Calculated properties

formula & symmetry & system & theory & result \\
\hline
GaGeTe & R-3m & temperature: 600, doping: 20 & scattering in proportion to the density of states in r2SCAN with spin-orbit coupling & n-type Seebeck coefficient S (n = 10²⁰ cm⁻³, T = 600 K, scattering rate ∝ DOS) -17 μV/K; Seebeck coefficient at 600 K and a hole concentration of 10²⁰ cm⁻³ (scattering rate proportional to the DOS) 46 μV/K \\
Na2CuSbS4 & I-42m & - & r2SCAN, of the electrons alone, at long wavelengths & n 2.652; linear birefringence 0.663 \\
sulvanite-type Cu3TaS4 & P-43m & - & HSE06 & formation energy -0.8 eV per atom \\
Li6NCl3 & Fm-3m & - & HSE06 & calculated bandgap energy 3.7 eV \\
AsKLi2 & Pmmn, #59 & - & PBE & V/N 24 A^3/atom \\
Na2CrSe2 & Ibam & - & HSE06 & calculated smallest direct band-gap energy E_g,dir 1.99 eV \\
Ag2BaSe2 & P-3m1, #164 & carriers: electrons & a calculation of masses (PBEsol's bands fitted to HSE06's, without spin-orbit coupling) & HSE06 electron effective mass along the lightest direction 0.16 mₑ; HSE06 conduction-band effective mass in the heavy-mass direction 0.19 mₑ; m*_DOS,e (HSE06) 0.16 mₑ; assured electron density-of-states effective mass (HSE06) 0.16 mₑ; HSE06 conduction-band complexity factor 0.9; assured HSE06 conduction-band complexity factor 0.9 \\
NaAl(TeO3)F2 & P21/c & - & r2SCAN & net spin moment 0.0 μ_B/atom \\
AsCHf2 & P63/mmc, #194 & - & r2SCAN & V/N 16 A^3/atom \\
ThTc2Si2 & I4/mmm & - & phonons alone in r2SCAN, at 300 K & electron MFP at 300 K from r²SCAN 3.4 nm \\
Ca3Ga2O8Ti & Pc, #7 & - & HSE06 & calculated bandgap energy 3.2 eV \\
trisodium phosphate & Pmn21, #31 & - & r2SCAN, for one domain at 0 K & magnitude of d_33 along [001] 12.8 pC/N \\